Calculated properties

* monoclinic CuMgBeInTe4 [Pc]: r2SCAN+rVV10 bulk modulus K 50 GPa
* orthorhombic Li3Mg3SbAs2 [Imm2]: r2SCAN+rVV10 modulus of rigidity 36 GPa, modulus of elasticity in tension 86 GPa